Calculated properties

La2Rh4AlGe3 [P-4m2], neutral Al vacancy, 40-atom cell, from the pure elements; MACE-MPA-0 (machine-learned potential); defect formation enthalpy ΔH_f 1.72 eV
Pd₂Ag₅ [P1̄], neutral vacancy on the Ag sublattice (V_{Ag}) (next to 6 Ag and 6 Pd), in the silver-rich limit, using a cell of 28 atoms; PET-MAD-S 1.6 (machine-learned potential); defect formation enthalpy ΔH_f 1.29 eV
LaRhGe₂ [Cmcm], neutral vacancy on the La sublattice (V_{La}), 32-atom cell, chemical potentials of the pure elements; r2SCAN; defect formation enthalpy ΔH_f 4.87 eV
CaLa2Zn [P4mm], neutral La vacancy (13-fold site), 32-atom cell, from the pure elements; PBEsol (remark: doubtful); defect formation enthalpy ΔH_f 1.55 eV
In₆AlSb₇ [Imm2], neutral Al self-interstitial (Alᵢ), 28-atom cell, chemical potentials of the pure elements; HSE06 (remark: doubtful: it includes the strain energy of another functional's geometry); defect formation enthalpy ΔH_f 2.47 eV
Cd5S2Se2Te [P1], neutral Cu interstitial, 30-atom cell, from the pure elements; SevenNet-l3i5+D3(BJ) (machine-learned potential); defect formation enthalpy ΔH_f 0.93 eV
CoCu5Al4 [C2/m], neutral Co-on-Cu antisite (next to 5 Al, 2 Co and 4 Cu), 30-atom cell, from the pure elements; WC (remark: doubtful: it includes the strain energy of another functional's geometry); defect formation enthalpy ΔH_f -0.15 eV
RhTe₆Cl₃ [R3̄c], neutral Cl self-interstitial (Clᵢ), 40-atom cell, chemical potentials of the pure elements; r²SCAN+D3(BJ); defect formation enthalpy ΔH_f 0.09 eV
Mo₂V₂S₃Te₅ [P3m1], neutral vacancy on the Te sublattice (v_{Te}) (site 5 of 5), 36-atom cell, chemical potentials of the pure elements; PET-OMat-S (machine-learned potential) (remark: doubtful: it includes the strain energy of another functional's geometry); defect formation enthalpy ΔH_f 0.60 eV
Ra₂ZnBi₂ [C2/c], neutral Zn self-interstitial (Znᵢ), 30-atom cell, chemical potentials of the pure elements; PBEsol; defect formation enthalpy ΔH_f 0.83 eV
Sn₄S₃SeTe₄ [Cm], neutral vacancy on the Sn sublattice (V_{Sn}) (site 3 of 3), 48-atom cell, chemical potentials of the pure elements; LDA (remark: doubtful: it includes the strain energy of another functional's geometry); defect formation enthalpy ΔH_f 0.93 eV
V12MnAl3 [Pmmm], neutral V vacancy (site 2 of 5), 32-atom cell, from the pure elements; PBEsol; defect formation enthalpy ΔH_f 2.28 eV
Sn₂GeSi₉ [P1], neutral vacancy on the Sn sublattice (V_{Sn}) (next to 4 Si), 24-atom cell, chemical potentials of the pure elements; r²SCAN-L (remark: doubtful: it includes the strain energy of another functional's geometry); defect formation enthalpy ΔH_f 3.01 eV
SnSi₂ [Pm], neutral vacancy on the Si sublattice (V_{Si}) (site 3 of 8), in the tin-rich limit, using a cell of 24 atoms; r2SCAN; defect formation enthalpy ΔH_f 2.07 eV
Ag₃Mn₃VSe₈ [R3̄m], neutral vanadium self-interstitial, 30-atom cell, chemical potentials of the pure elements; PET-OMat-S (machine-learned potential); defect formation enthalpy ΔH_f 0.16 eV
Nb₂Rh₉Zn [P4/mmm], neutral Nb on the Zn site (Nb_{Zn}), 48-atom cell, chemical potentials of the pure elements; PBEsol; defect formation enthalpy ΔH_f -1.70 eV
In₂GaSb₃ [P3m1], neutral vacancy on the Sb sublattice (V_{Sb}) (site 3 of 6), 36-atom cell, chemical potentials of the pure elements; r2SCAN (remark: doubtful); defect formation enthalpy ΔH_f 2.76 eV
Cd₃HgZn₂Se₆ [Cm], neutral vacancy on the Se sublattice (V_{Se}) (next to 2 Cd, 1 Hg and 1 Zn), 36-atom cell, chemical potentials of the pure elements; PBEsol; defect formation enthalpy ΔH_f 1.84 eV
Hf₂TiPt₉ [P4/mmm], neutral Ti on the Hf site (Ti_{Hf}), 24-atom cell, chemical potentials of the pure elements; PBEsol; defect formation enthalpy ΔH_f 0.92 eV
Sr₂Au₃Ga [Pmm2], neutral Au on the Ga site (Au_{Ga}), 24-atom cell, chemical potentials of the pure elements; r2SCAN; defect formation enthalpy ΔH_f -0.20 eV
molybdenum phosphide [P6₃/mmc], neutral P self-interstitial (Pᵢ), (0001) biaxial strain ε = +1%, 36-atom cell, P-rich limit; r2SCAN (remark: doubtful: it includes the strain energy of another functional's geometry); defect formation enthalpy ΔH_f 3.93 eV
NbMo₂ReS₈ [Imm2], neutral S self-interstitial (Sᵢ), 24-atom cell, chemical potentials of the pure elements; rVV10 (remark: doubtful: the cells may differ in a second way, such as a distortion that only some of them made, so their differences needn't come from the stated change); defect formation enthalpy ΔH_f 2.42 eV
Ta₂NbMoSe₈ [Imm2], neutral vacancy on the Ta sublattice (V_{Ta}), 24-atom cell, chemical potentials of the pure elements; SevenNet-0 (machine-learned potential) (remark: doubtful: it includes the strain energy of another functional's geometry); defect formation enthalpy ΔH_f 2.85 eV
Nb₂WMoSi₈ [Cmm2], neutral W on the Si site (W_{Si}) (next to 1 Mo, 4 Nb and 5 Si), 36-atom cell, chemical potentials of the pure elements; HSE06 (remark: doubtful: it includes the strain energy of another functional's geometry); defect formation enthalpy ΔH_f 2.92 eV
InB4P5 [Cm], neutral P interstitial, 30-atom cell, from the pure elements; r2SCAN; defect formation enthalpy ΔH_f 3.87 eV
Sr₂Ag₄In₃Al [P4̄m2], neutral vacancy on the Sr sublattice (V_{Sr}), 30-atom cell, chemical potentials of the pure elements; vdW-DF-cx (remark: doubtful: it includes the strain energy of another functional's geometry); defect formation enthalpy ΔH_f 3.46 eV
Ni₅InTe [P4/mmm], neutral vacancy on the Te sublattice (V_{Te}), 28-atom cell, chemical potentials of the pure elements; HSE06 (remark: doubtful: it includes the strain energy of another functional's geometry); defect formation enthalpy ΔH_f 3.73 eV
BaGeAs₂O₈ [C2/m], neutral vacancy on the O sublattice (V_{O}) (site 1 of 3), 36-atom cell, chemical potentials of the pure elements; r²SCAN+rVV10; defect formation enthalpy ΔH_f 2.57 eV
Sr₂Pt₃AgAl₄ [P4̄m2], neutral vacancy on the Al sublattice (V_{Al}) (site 2 of 3), 30-atom cell, chemical potentials of the pure elements; r²SCAN+SOC (remark: doubtful: it includes the strain energy of another functional's geometry); defect formation enthalpy ΔH_f 2.12 eV
Gd₆BiO₁₂ [R3̄], neutral vacancy on the O sublattice (V_{O}) (next to 1 Bi), 38-atom cell, chemical potentials of the pure elements; SevenNet-l3i5 (machine-learned potential); defect formation enthalpy ΔH_f 1.08 eV
Mg₄Pd₃ [R3̄], neutral vacancy on the Mg sublattice (V_{Mg}) (next to 2 Mg and 6 Pd), in the palladium-rich limit, using a cell of 28 atoms; PET-OMAD-S (machine-learned potential); defect formation enthalpy ΔH_f -0.95 eV
Ni₉SiSb₂ [P4/mmm], neutral Ni on the Sb site (Ni_{Sb}), 48-atom cell, chemical potentials of the pure elements; r²SCAN-L (remark: doubtful: it includes the strain energy of another functional's geometry); defect formation enthalpy ΔH_f 0.22 eV